Calculated properties

- titanium triselenide (P2$_{1}$/m, monoclinic): HSE06+D3(BJ) volume 20.0 Å³ per atom